DFT results

ordered Mg₀.₅Zn₀.₅O (P3̄m1, no. 164), +2.4% [112̄0] uniaxial strain
functional: r2SCAN+D3(BJ)-ATM
volume: 10 Å³ per atom

3R-MoS₂ (R3m, no. 160)
functional: HSE06@PBE
calculated smallest direct gap: 2.334 eV

ordered Mg₀.₅Zn₀.₅Se (R3̄m, no. 166), +2% [0001] uniaxial strain
functional: DFT-PBEsol
remark: without LO-TO splitting
top optical phonon: 267 cm⁻¹

ordered PbS₀.₇₅Se₀.₂₅ (Pmmm, no. 47), biaxially strained by -3.6% in the (001) plane
functional: DFT-r2SCAN
energy relative to the unstrained cell: 25.35 meV/atom
mean in-plane stress, positive in tension: -4.312 GPa